Calculated properties

Calculations on hexagonal KHgPb (#194) with r²SCAN yield a density of 7.89 g cm⁻³, a decomposition energy (negative if stable) of 94 meV atom⁻¹, a cohesive energy of 1.58 eV per atom and an electronic density of states at the Fermi level N(EF) of 0.40 per eV per atom. Calculations on triclinic CsInSn2Te6 (#1) with r²SCAN yield a density of 5.03 g cm⁻³, a decomposition energy (negative if stable) of -15 meV atom⁻¹ and a cohesive energy of 2.82 eV per atom. With r²SCAN, we obtain for monoclinic Li2BaCdAs2 (#10) a density of 5.01 g cm⁻³, a decomposition energy (negative if stable) of 8 meV atom⁻¹ and a cohesive energy of 2.93 eV per atom. Calculations on triclinic Pb2HgCl6 (#2) with r2SCAN+rVV10 yield a density of 5.94 g cm⁻³, a decomposition energy (negative if stable) of 21 meV atom⁻¹ and a cohesive energy of 2.88 eV per atom. Calculations on tetragonal Cs2CaTa2O7 (#139) with r2SCAN+rVV10 yield a density of 6.88 g cm⁻³, a decomposition energy (negative if stable) of 10 meV atom⁻¹ and a cohesive energy of 6.35 eV per atom. Calculations on orthorhombic Y(OH)S·H2O (#25) with r2SCAN+rVV10 yield a density of 3.40 g cm⁻³, a decomposition energy (negative if stable) of 58 meV atom⁻¹ and a cohesive energy of 4.59 eV per atom. With r2SCAN+rVV10, we obtain for tetragonal CsFeSe2 (#119) a density of 5.03 g cm⁻³, a decomposition energy (negative if stable) of 109 meV atom⁻¹ and a cohesive energy of 3.64 eV per atom. Calculations on LaCuZn (Pnma) with GGA-PBE yield a density of 6.96 g cm⁻³, a decomposition energy (negative if stable) of 2 meV atom⁻¹, a cohesive energy of 3.25 eV per atom and an electronic density of states at the Fermi level N(EF) of 0.64 per eV per atom. With r2SCAN+rVV10, we obtain for rhombohedral Bi4OSe2 (#166) a density of 8.78 g cm⁻³, a decomposition energy (negative if stable) of 172 meV atom⁻¹, a cohesive energy of 3.02 eV per atom and an electronic density of states at the Fermi level N(EF) of 0.17 per eV per atom. Calculations on cubic ZrMnNi4 (#216) with r²SCAN yield a density of 8.24 g cm⁻³, a decomposition energy (negative if stable) of -4 meV atom⁻¹, a cohesive energy of 4.98 eV per atom and an electronic density of states at the Fermi level N(EF) of 0.62 per eV per atom. Calculations on Y2Pt3Cu14 (R3m) with r²SCAN yield a density of 10.31 g cm⁻³, a decomposition energy (negative if stable) of 18 meV atom⁻¹, a cohesive energy of 4.51 eV per atom and an electronic density of states at the Fermi level N(EF) of 0.30 per eV per atom. Experimentally, VS (P63/mmc) has a density of 4.89 g/cm³ (hexagonal, theoretical density). Calculations on hexagonal VS (#194) with r²SCAN yield a density of 4.40 g cm⁻³ and a cohesive energy of 5.13 eV per atom. With r2SCAN+rVV10, we obtain for triclinic AgPdF6 (#2) a density of 5.33 g cm⁻³, a decomposition energy (negative if stable) of -44 meV atom⁻¹ and a cohesive energy of 3.05 eV per atom. Calculations on monoclinic K4Cu3O6 (#12) with r²SCAN yield a density of 3.33 g cm⁻³, a decomposition energy (negative if stable) of 5 meV atom⁻¹, a cohesive energy of 3.67 eV per atom and an electronic density of states at the Fermi level N(EF) of 0.21 per eV per atom. Calculations on rhombohedral IrTeO6 (#148) with r²SCAN yield a density of 7.65 g cm⁻³, a decomposition energy (negative if stable) of 133 meV atom⁻¹, a cohesive energy of 4.00 eV per atom and an electronic density of states at the Fermi level N(EF) of 0.08 per eV per atom. With r²SCAN, we obtain for CaPt2Cu3 (P6/mmm) a density of 10.71 g cm⁻³, a decomposition energy (negative if stable) of 75 meV atom⁻¹, a cohesive energy of 4.63 eV per atom and an electronic density of states at the Fermi level N(EF) of 0.34 per eV per atom. Calculations on Ba3Bi2O6 (I4/mmm) with r²SCAN yield a density of 7.23 g cm⁻³, a decomposition energy (negative if stable) of 42 meV atom⁻¹ and a cohesive energy of 4.70 eV per atom. With r2SCAN+rVV10, we obtain for tetragonal KSn2Br5 (#140) a density of 4.56 g cm⁻³, a decomposition energy (negative if stable) of -15 meV atom⁻¹ and a cohesive energy of 3.05 eV per atom. With r²SCAN, we obtain for hexagonal Eu2BeSi3 (#191) a density of 5.46 g cm⁻³, a cohesive energy of 4.27 eV per atom and an electronic density of states at the Fermi level N(EF) of 0.52 per eV per atom. Calculations on trigonal Rb3Sn2I9 (#156) with r2SCAN+rVV10 yield a density of 4.50 g cm⁻³, a cohesive energy of 2.60 eV per atom and an electronic density of states at the Fermi level N(EF) of 0.024 per eV per atom. Calculations on CsBSe3 (P21/c) with GGA-PBE yield a density of 4.05 g cm⁻³, a decomposition energy (negative if stable) of -4 meV atom⁻¹ and a cohesive energy of 3.55 eV per atom. Experimentally, CaVO3 (perovskite type, Pnma) has a density of 4.291 g/cm³ (X-ray cell volume). With r2SCAN+U, we obtain for monoclinic CaVO3 (#15) a density of 4.29 g cm⁻³ and a decomposition energy (negative if stable) of 11 meV atom⁻¹. With GGA-PBEsol, we obtain for monoclinic Na5Mg3Mn2Se10 (#12) a density of 4.23 g cm⁻³ and an electronic density of states at the Fermi level N(EF) of 0.32 per eV per atom. Calculations on hexagonal UIrSn (#189) with GGA-PBE yield a density of 14.28 g cm⁻³, a decomposition energy (negative if stable) of -13 meV atom⁻¹, a cohesive energy of 6.04 eV per atom and an electronic density of states at the Fermi level N(EF) of 1.84 per eV per atom. With r²SCAN, we obtain for hexagonal TiNi6Al (#187) a density of 7.91 g cm⁻³, a decomposition energy (negative if stable) of 59 meV atom⁻¹, a cohesive energy of 4.92 eV per atom and an electronic density of states at the Fermi level N(EF) of 0.78 per eV per atom. When LaOCl (P4/nmm) is measured, the density is 5.41 g/cm³. Calculations on matlockite-type LaOCl with r²SCAN yield a density of 5.36 g cm⁻³, a decomposition energy (negative if stable) of -206 meV atom⁻¹ and a cohesive energy of 6.20 eV per atom. With r2SCAN+rVV10, we obtain for Cs5S2Cl (P212121) a density of 4.01 g cm⁻³, a decomposition energy (negative if stable) of 27 meV atom⁻¹ and a cohesive energy of 2.94 eV per atom. With r2SCAN+rVV10, we obtain for tetragonal CsTlTe2 (#119) a density of 6.04 g cm⁻³, a decomposition energy (negative if stable) of 59 meV atom⁻¹ and a cohesive energy of 2.68 eV per atom. Calculations on MgTeO4 (P21/c) with r²SCAN yield a density of 5.36 g cm⁻³, a decomposition energy (negative if stable) of -53 meV atom⁻¹ and a cohesive energy of 4.33 eV per atom. With GGA-PBE, we obtain for orthorhombic ZrTaOsIr (#63) a density of 15.50 g cm⁻³, a decomposition energy (negative if stable) of -32 meV atom⁻¹, a cohesive energy of 8.13 eV per atom and an electronic density of states at the Fermi level N(EF) of 0.30 per eV per atom. With r2SCAN+rVV10, we obtain for Li2HfS3 (P-3m1) a density of 4.07 g cm⁻³, a cohesive energy of 4.75 eV per atom and an electronic density of states at the Fermi level N(EF) of 0.336 per eV per atom. Calculations on rhombohedral LiAuF6 (#148) with r²SCAN yield a density of 5.43 g cm⁻³, a decomposition energy (negative if stable) of -121 meV atom⁻¹ and a cohesive energy of 2.92 eV per atom.